Q: What does ωB97X-D3(BJ) give for the gas-phase abstraction pathway from SiH₃N(CH₃)₂ + CH₃ to SiH₃N(CH₂)(CH₃) + CH₄?
A: The ΔrS(298 K, 1 bar) is 2.7 J/(mol K) and the change in zero-point energy on reaction is 3.2 kJ mol⁻¹.